DFT results

CaLi₂Si₂ in I4/mmm, at 6 GPa by DFT-LDA -> cell parameter a 3.891 Å, cell parameter along the c axis 10.81 Å, density ρ 2.235 g/cm^3, average nearest-neighbor distance 2.492 Å, average distance from the Li site to its 4 nearest neighbors 2.508 Å
WMoSeSTe₂ in P3m1, -0.8% uniaxial strain along [11-20] by rev-vdW-DF2 -> cell parameter a 3.380 Å, cell parameter along the c axis 13.34 Å, density ρ 8.171 g/cm^3, average nearest-neighbor distance 2.569 Å, shortest Mo nearest-neighbour distance 2.437 Å, maximum distance from Mo to its first-shell neighbors 2.729 Å